Simulation summary

Task: estimate the GGA-PBEsol result for MoNbO₈TiW (Pm).
Answer: average nearest-neighbor distance at the 6-coordinate Nb site 2.043 Å

Q: What does PBE+D3(BJ) give for NbPt₃Se₈ (P2/m)?
A: The average nearest-neighbor distance at the 6-coordinate Nb site is 2.600 Å.

Q: What does GGA-PBE give for HfNbO4 (C2/m)?
A: The average nearest-neighbor distance at the 6-coordinate Nb site is 2.080 Å.

Task: estimate the GGA-PBE result for LiNaNbO₂ (Cm).
Answer: average nearest-neighbor distance at the 6-coordinate Nb site 2.211 Å

Task: estimate the GGA-PBEsol result for CrNbP₈ (C2).
Answer: average nearest-neighbor distance at the 6-coordinate Nb site 2.444 Å

Task: estimate the r²SCAN result for ordered Hf₀.₅Zr₀.₅NbS₄ (C2/m).
Answer: average nearest-neighbor distance at the 6-coordinate Nb site 2.486 Å

Q: What does GGA-PBE give for MoNbP₄Ta₂ (Pm)?
A: The average nearest-neighbor distance at the 6-coordinate Nb site is 2.595 Å.

Task: estimate the rev-vdW-DF2 result for W2Nb2STe7 (Cm).
Answer: average nearest-neighbor distance at the 6-coordinate Nb site 2.759 Å

Task: estimate the GGA-PBE result for NbO₈Ti₂Zr (Imm2) (remark: doubtful).
Answer: average nearest-neighbor distance at the 6-coordinate Nb site 2.013 Å

Q: What does GGA-PBEsol give for Hf₂N₆NbTi₃ (Cm)?
A: The average nearest-neighbor distance at the 6-coordinate Nb site is 2.216 Å.

Q: What does PBE+D3(BJ) give for MoNbSe₂Te₂ (Pm)?
A: The average nearest-neighbor distance at the 6-coordinate Nb site is 2.723 Å.

Q: What does rVV10 give for NbPtS₂Se₂ (C2/m)?
A: The average nearest-neighbor distance at the 6-coordinate Nb site is 2.588 Å.

Task: estimate the GGA-PBEsol result for Li4YNbO6 (C2).
Answer: average nearest-neighbor distance at the 6-coordinate Nb site 1.997 Å

Q: What does GGA-PBE give for ordered Hf₀.₅Zr₀.₅NbO₄ (Cm)?
A: The average nearest-neighbor distance at the 6-coordinate Nb site is 2.061 Å.

Q: What does PBE+D3(BJ) give for NbReS2Te2 (Pm)?
A: The average nearest-neighbor distance at the 6-coordinate Nb site is 2.633 Å.